Cl diffusion along the Σ3 (112)[1-10] symmetric tilt grain boundary in fcc Rh / r²SCAN (remark: this method missed its lab check) / migration energy of the Cl–vacancy pair on Rh sites along [11̄0] 1.54 eV / migration energy of the Cl–vacancy pair on Rh sites along [111̄] 1.56 eV / chlorine interstitial or interstitialcy migration barrier in the [11̄0] direction 0.44 eV
anatase TiO₂, Al_{Ti}-F_{O} complex, charge +1, spin 1/2, about C1 symmetry / DD-PBE0 on HSE06 geometries (remark: a lower, rearranged state exists) / total spin population on the Al atoms -0.01 electrons / total spin population on the F atoms 0.01 electrons / total spin population on the O atoms 1.04 electrons / total spin population on the Ti atoms -0.04 electrons
a C vacancy near the interface of SiO2 on 4H-SiC(11-20), 5.3 Å into the 4H-SiC from interface 1, at a site bonded to 4 Si / TASK (remark: one site in one model; a metastable level in HSE06; the same calculation in HSE06 missed its lab check) / trap energy ET − EV for the 0/-1 transition, with EV of 4H-SiC 2.64 eV / trap energy ET − EV for the -1/-2 transition, with EV of 4H-SiC 2.48 eV
OH/H-terminated Si₀.₅Ge₀.₅(100) (OH on Si and H on Ge of each dimer, alternating sides along the row), F atom (bonded to Si of the surface; F-surface Si 1.63 Å) of reacted SF6 (split into F4S (with no bond to the surface) and 2 × F (on Si)), coverage 0.82 per nm² / r2SCAN ΔSCF on r2SCAN+rVV10 geometries (remark: not checked against measurements; one random arrangement of the alloy; other products may be lower) / ΔBE(F 1s) vs. F bonded to S in SF₆(g) -4.68 eV / F 1s CLS in the initial-state approximation, relative to F bonded to S in isolated SF₆ molecules -2.15 eV / final-state relaxation contribution to the F 1s chemical shift from fluorine bonded to sulfur in the free SF₆ molecule -2.53 eV
Hf(NH3)F2 adsorbed on Hf/N-terminated HfN(100) / optB88-vdW//rev-vdW-DF2 (remark: the same calculation in rev-vdW-DF2 missed its lab check; some starts fell apart, so it may be short-lived) / formation energy taking Hf(s), HF(g), NH₃(g) and H₂(g) as the reference states -5.62 eV
a parallel bilayer of CdI2-type ZnBr2 on HfSe2 in AbC BcA stacking, sites lettered from the bottom, anions in capitals, strained to a common lattice / optB86b-vdW (remark: not checked against measurements) / E_VBM − E_vac (top side) -5.568 eV / E_CBM w.r.t. the vacuum above the top surface -5.079 eV
amorphous Ga-Zn oxide (Ga:Zn = 1:2), O atom (neighbours Zn at 1.94 Å (which has 4 O), Ga at 1.95 Å (5 O), Zn at 2.00 Å (5 O), Zn at 2.06 Å (5 O)), defect-free, quenched sample 3 / LAK ΔSCF on r2SCAN geometries (remark: not checked against measurements; a learned potential made the glass) / oxygen 1s core-level binding energy minus its mean value in the film without defects -0.57 eV
zircon-type ZrSiO₄, La_{Zr}-Hᵢ complex, charge +2, spin 1, about C1 symmetry, nucleus: Zr with 8 O at 2.05 to 2.31 Å, 8.31 Å from the atom with the most spin / DD-PBE0 on HSE06 geometries (remark: the defect's images may have set the spin's place; the isotropic part is numerically unsure by about 3 MHz; the isotropic part lacks core polarization) / a_iso(⁹¹Zr) 5.33 MHz
aminated (001) surface of monoclinic HfO₂ with 3.8 bridging NH₂ and 3.8 bridging OH groups per nm², F atom (bonded to Si, and to Hf of the surface) of intact adsorbed SiF4, coverage 0.95 per nm² / PBEsol ΔSCF on r2SCAN+rVV10 geometries (remark: its lab check passed, but had no case like this; the surface is metastable, as it has a lower form) / F 1s binding energy (referenced to the vacuum level of the adsorbate-free surface, calibrated to one measured line) 689.93 eV
β-Ga₂O₃, Al_{Ga}-Li_{Ga} complex, charge 0, spin 1, on the Ga site with 4 O at a mean 1.84 Å and the Ga site with 6 O at a mean 2.00 Å, about C1 symmetry, nucleus: O with 1 Ga at 1.90 Å, 1 Al at 1.94 Å and 1 Li at 1.98 Å, 3.06 Å from the atom with the most spin / r2SCAN on HSE06 geometries / oxygen-17 quadrupole coupling constant (QCC) -10.8 MHz / integrated spin magnetization in the atom's Voronoi volume 0.731 electrons
hydroxylated (0001) surface of α-Al₂O₃ with a bridging OH density of 15.3 nm⁻², reaction O-AlBr2* + H2O → O-AlBr(OH)* + HBr (co-reactant's ligand exchange; following O-H* + AlBr3 → O-AlBr2* + HBr; the grafted Al is bonded to one O and two OH of the surface), 1.37 nm² cell / r2SCAN+rVV10 (remark: this method missed its lab check on barriers; a lower path may exist; the saddle may be that of another motion) / activation energy with respect to the adsorbed reactant 0.61 eV / transition-state energy relative to the separated reactants -0.22 eV / reverse barrier (from the adsorbed state) 0.32 eV
TaN(001)/a-HfO₂/TaN(001) stack with 4.8 extra O atoms per nm², H on O's site (1.9 Å into the amorphous HfO2 from the electrode's outer plane; nearest its centre are H at 0.0 Å, Ta at 1.9 Å and Hf at 2.0 Å) in a stack / PBEsol on r2SCAN geometries (remark: atoms' shifts narrowly missed their lab check; one small model of the interface; the stack has a lower, rebuilt form; includes a wider rearrangement of the stack; atoms move off their sites) / initial-state O 1s core-level shift (CLS) in binding energy due to the defect for a single atom at 2.6 Å from its centre (lower in value of 2 inequivalent sites there) -0.14 eV / initial-state O 1s BE shift due to the defect for the atom with the higher of 2 distinct values 2.6 Å from its center -0.01 eV / defect-induced initial-state Hf 4f core-level shift for one atom 2.6 Å from the defect center 0.21 eV / defect-induced initial-state Ta 4f core-level shift for one atom 2.9 Å from the defect center -0.27 eV / defect-induced initial-state N 1s core-level shift for one atom 3.0 Å from the defect center 0.57 eV / defect-induced initial-state O 1s core-level shift for one atom 3.1 Å from the defect center -0.07 eV
a-Ga-Zn-O (cation ratio Ga:Zn = 1:5), O atom (bonded to 4 Zn; to 5 Zn without the defect; 3.57 Å from the defect) at an O vacancy holding two H (charge 0; as two H on metals; the missing O was bonded to 1 Ga and 3 Zn; nearest metals Ga at 1.6 Å, Zn at 2.1 Å, Zn at 2.2 Å, Zn at 3.0 Å and Zn at 3.5 Å) / LAK on r2SCAN geometries (remark: such values missed their lab check; a learned potential made the glass; includes a lasting rearrangement of the glass) / ¹⁷O NMR quadrupolar coupling parameter C_Q -2.89 MHz
gas-phase oxidative addition Ir(MeCp) + Cl2 → Ir(MeCp)Cl2 / collision theory for hard spheres 5 Å across (remark: not checked against measurements; no saddle was found, and the real rate may be far lower; needs a change of spin, so may be far slower; may be far slower at low pressure) / decadic logarithm of an upper limit on the high-pressure rate constant k∞ (cm³ molecule⁻¹ s⁻¹) on the singlet potential energy surface at 100 °C -9.5 / decadic logarithm of an upper limit on the high-pressure rate constant k∞ (cm³ molecule⁻¹ s⁻¹) on the singlet potential energy surface at 200 °C -9.5 / decadic logarithm of an upper limit on the high-pressure rate constant k∞ (cm³ molecule⁻¹ s⁻¹) on the singlet potential energy surface at 300 °C -9.4 / decadic logarithm of an upper limit on the high-pressure rate constant k∞ (cm³ molecule⁻¹ s⁻¹) on the singlet potential energy surface at 400 °C -9.4
amorphous InGaZnO_x (In/Ga/Zn molar ratio 2/1/3), O atom (bonded to 1 In and 3 Zn; to 4 Zn without the defect; 2.13 Å from the defect) at interstitial H (charge -1; as H on metal; nearest metals Zn at 1.5 Å, Zn at 1.8 Å, Zn at 1.9 Å, Zn at 2.9 Å and Zn at 3.4 Å) / r²SCAN (remark: not checked against measurements; a learned potential made the glass; usually not the lowest form at this charge; includes a lasting rearrangement of the glass; without the cell's charged background, about 0.2 eV higher per unit of positive charge; with the core hole its sign may differ) / O 1s binding energy shift without final-state effects, relative to the O average in the defect-free film -0.43 eV / defect-induced initial-state shift in the O 1s binding energy of the same atom -0.53 eV
F diffusing inward at the Si-terminated hexagonal MoSi₂(101̄1) surface, the most weakly bound atom of an adsorbed layer of 5.6 F atoms/nm² (4 per cell), with the others left on the surface, from its most stable site on the surface to that up to 2.15 Å deep / BEEF-vdW on rescaled rev-vdW-DF2 geometries (remark: not checked against measurements; the saddle leads to a state with another adatom moved) / Ea (overall, without ZPE) 5.16 eV
amorphous In-Ga oxide (In:Ga = 1:5), O atom (bonded to 1 In and 2 Ga; 2.27 Å from the defect) at an O vacancy holding two H (charge +2; as one H on metal and a hydroxyl; the missing O was bonded to 3 Ga; nearest metals Ga at 1.9 Å, Ga at 2.2 Å, Ga at 2.3 Å, In at 3.5 Å and Ga at 3.7 Å) / LAK on r2SCAN geometries (remark: such values missed their lab check; a learned potential made the glass) / ¹⁷O NMR quadrupolar coupling parameter C_Q 5.32 MHz
adsorbed In monomer on ML 1T-SnS₂ / transition-state theory on rev-vdW-DF2 with r2SCAN+rVV10's prefactor (remark: the same calculation in r2SCAN+rVV10 missed its lab check on barriers; only a scale, as the barrier is under 3 kT) / k_hop per path along the easiest direction (T = 250 °C) 8.4e+10 s⁻¹ / k_hop per path along the easiest direction (T = 400 °C) 1.5e+11 s⁻¹
N on Si's site with added H near the interface of Si3N4 on Si(001), 2.1 Å into the Si from interface 1 / TASK (remark: one site in one model; one charge is only metastable; includes a wider rearrangement of the stack; the same calculation in HSE06 missed its lab check) / +2/+1 CTL with respect to the VBM of Si -0.18 eV / +2/0 CTL with respect to the VBM of Si -0.72 eV / +1/0 CTL with respect to the VBM of Si -1.26 eV
an O vacancy with added H near the interface of amorphous La2O3 on amorphous SiO2, 6.0 Å into the amorphous SiO2 from interface 1 / TASK (remark: one site in one model; shallow levels aren't counted; the passivant doesn't stay bonded at the defect; includes a wider rearrangement of the stack; its depth differs with its charge) / equilibrium trap charge state with EF at Ev of a-La₂O₃ 3 e / q at EF = E_CBM of amorphous La₂O₃ -1 e
an In dangling bond (backed by two As and one O) with added OH near the interface of Al2O3 on In-terminated InAs(001), 0.5 Å into the InAs from interface 2, the lower cation-terminated (001) face of InAs against Al2O3 / HSE06 (remark: one site in one model; a nearby site is lower; a lower state of another sort isn't counted; the site was built around H, so may be tight; a lower structure may be missing; the passivant also bonds to other atoms; not checked against measurements) / E_pass with O₂ and H₂ molecules, EF at midgap of InAs, negative means exothermic -2.64 eV / passivation reaction energy (negative if exothermic) from H₂O, releasing 1/2 H₂, Fermi level at mid-gap of InAs -0.03 eV
single Bi adatom at a type-A step edge (square microfacet) of Ru(0001) / r2SCAN+rVV10 (remark: the slab's magnetism may be an artefact) / energy change on moving from the terrace to the foot of the step -1.002 eV
Cu interstitial near the amorphous Al₂O₃/amorphous InGaZnO₄ interface, 1.2 Å into the amorphous InGaZnO4 from interface 1, bonded to 4 O at charge +3, bonded to 3 O at charge +1, Fermi level at the VBM of amorphous InGaZnO4, against fcc Cu / HISS (remark: one site in one model; not converged with the cell's size; a hybrid's energy for a metal is a doubtful reference; not checked against measurements) / formation energy, charge state +3 -5.05 eV
intermediate of the gas-phase oxidative addition Ir(EtCp)(CO) + SiH2Cl2 → IrH(SiHCl2)(EtCp)(CO), triplet, with both the old and the new bonds / ωB97X-D3(BJ) / entropy minus the summed entropies of the isolated reactants, all at 1 bar and 298 K -179.7 J/(mol K) / Ir–Cl bond length (additional bond between the reactants) 3.05 angstrom / MBO(Ir–Cl) for the additional bond between reactants 1 and 2 0.16 / sum of Hirshfeld charges on the atoms of the first reactant 0.22 e / total spin population on the atoms of the first reactant 1.45
MgZnO2 (Pmc21) with Ga on 6.25% of the Zn sites (1.3×10²¹ cm⁻³), ordered alloy, periodic array of neutral dopants, at the undoped r2SCAN lattice, no spin-orbit coupling / LAK on r2SCAN geometries (remark: not checked against measurements) / number of conduction electrons per impurity atom 1
O vacancy near the amorphous HfO₂/amorphous SiO₂ interface (model 2), 2.6 Å into the amorphous HfO2 from interface 1, total charge 0, reaction: the O vacancy + H2 → 2 H on its cations / r²SCAN (remark: one path at one site in one model; the products have a lower arrangement; only H's modes are counted; not checked against measurements) / ZPE correction to the forward barrier (H) -0.061 eV / forward-barrier shift from zero-point motion with deuterium -0.043 eV / ZPVE correction to the reverse reaction barrier with H -0.011 eV / ΔE_ZPE,rev (D) -0.008 eV / ZPE(final state) − ZPE(initial state), H isotope -0.049 eV / ΔE_ZPE (reaction, D) -0.035 eV
gas-phase dissociative ionization e⁻ + S(NHMe)(NEtMe) → S(NHMe)⁺ + NEtMe + 2 e⁻ / ωB97M-V//ωB97X-D3(BJ) (remark: not checked against measurements) / 0 K thermochemical threshold energy 10.21 eV
fluorinated bixbyite-type Y₂O₃(111) with 3.1 F atoms/nm² in bridge sites, surface Y atom (bonded to 5 O, and to 2 O of the adsorbate; 1.4 Å below the adsorbate-free surface's top heavy atom) beside reacted hexafluoroacetylacetone (enol) (split into C5HF6O2 (on Y) and H (on O)), coverage 0.52 per nm² / PBEsol ΔSCF on r2SCAN+rVV10 geometries (remark: its lab check passed, but had no case like this; its calibration, in a metal, may not carry over; other products may be lower; less sure for a transition metal in a compound) / Y 3d5/2 binding energy (referenced to the vacuum level of the adsorbate-free surface, calibrated to one measured line) 161.33 eV
hexagonal La2O3 in P-3m1, Zn on La's site, charge +2, spin 3/2, about C3v symmetry, nucleus: La with 7 O at 2.35 to 2.80 Å, 2.77 Å from the atom with the most spin, mean of 6 alike / r2SCAN on HSE06 geometries (remark: a lower, rearranged state exists; the ground state is unsure) / integrated spin magnetization in the atom's Voronoi volume -0.006 electrons
CH₃/NbSi₂(101̄2) (Si-terminated, Si precoverage 11.7 nm⁻²), 1.53 nm² cell / rev-vdW-DF2 (remark: the layer has a lower arrangement that the search missed) / adsorbate net charge from Bader charge analysis -0.65 e / work function shift upon adsorption -0.17 eV / highest harmonic wavenumber of the adsorbate 3006 cm⁻¹
an O vacancy near the interface of amorphous Y2O3 on amorphous SiO2, 1.3 Å into the amorphous SiO2 from interface 1, at a site bonded to 2 Si + 1 Y / TASK (remark: one site in one model; includes a wider rearrangement of the stack; not converged with the cell's size; the same calculation in HSE06 missed its lab check) / E(+2/0) − EV, with EV of amorphous Y₂O₃ 1.44 eV
a-In-Zn-O (cation ratio In:Zn = 1:2), O atom (bonded to 1 In and 2 Zn; to 2 In and 2 Zn without the defect; 1.74 Å from the defect) at interstitial H (charge -1; as a hydroxyl; nearest metals Zn at 2.3 Å, Zn at 2.4 Å, In at 2.8 Å, Zn at 3.0 Å and In at 3.0 Å) / r²SCAN (remark: such values missed their lab check; a learned potential made the glass; it may ionize in a larger cell; metals trap two of the electrons, and in HSE06 such forms are almost never as stable as charge +1) / ¹⁷O NMR quadrupolar coupling parameter C_Q -1.54 MHz / EFG tensor asymmetry 0.41